First-principles data

Calculations on tetragonal Ba<sub>2</sub>InBi<sub>4</sub> (space group No. 139) with r²SCAN+rVV10 yield an ω<sub>p</sub> of 5.37 eV, an rms band velocity at the Fermi level of 10.5 ×10⁵ m/s, a ρ<sub>0</sub> × λ of 19.0 ×10⁻¹⁶ Ω m², a min. plasma freq. of 1.92 eV, a maximum plasma energy ħω_p of 6.43 eV and a resistivity × MFP along the best axis of 13.6 ×10⁻¹⁶ Ω m².